Computed values

(112̄0) In₂CuAu₃Sn₃ surface [P3m1, #156], d_slab = 4.6 Å by r2SCAN+SOC (remark: doubtful: it includes the strain energy of another functional's geometry) → surface energy 0.59 J/m2
Al [I4/mmm], (110) surface, 22.0 Å film by PBEsol → surface energy 1.11 J/m2; vs experiment: Al (fcc, Fm-3m): mean surface energy = 1.169 J/m² (polycrystal, ultrasonic measurement)
(100) HfCuGe₂ surface [P4/nmm, #129], d_slab = 9.4 Å by HSE06 (remark: doubtful: it includes the strain energy of another functional's geometry) → surface energy 1.87 J/m2
(100) Fe₂Ir surface [C2/m, #12], d_slab = 16.7 Å by BEEF-vdW (remark: doubtful: it includes the strain energy of another functional's geometry) → surface energy 2.61 J/m2
Cd4HgO5 [C2/m], (100) surface, 9.6 Å film by PBEsol → surface energy 1.44 J/m2
(112̄0) La₂Zr₃Zn₂ surface [R3m, #160], d_slab = 5.1 Å by r²SCAN → surface energy 1.13 J/m2
Zn2ZrF8 [C2/m], (001) surface, 4.3 Å film by SCAN+rVV10 (remark: doubtful: it includes the strain energy of another functional's geometry) → surface energy 0.33 J/m2
Na3ScF6 [P21/c], (001) surface, 16.2 Å film by PET-MAD-S 1.6 (machine-learned potential) → surface energy 0.55 J/m2